DFT results

| Crystal | Space group | Case | Functional | Result |
|---|---|---|---|---|
| cubic perovskite CsMnCl3 | - | +3% equibiaxial strain in (001), other strain components zero | hybrid DFT (HSE06) | highest spin moment of any atom 4.556 μB |
| ordered In0.5Ga0.5S0.25Se0.75 | Pm, #6 | -1.2% (001) biaxial strain | EV93 | m_e* 0.23 m_e |
| 3R-Ta2CS2 | R-3m | +3% biaxial strain in the (0001) plane, other dimensions held | HISS | calculated E_g 0.00 eV |
| V2AuAl | I4/mmm, #139 | - | PET-MAD-S 1.6 (machine-learned potential) | bulk modulus B_0 168 GPa |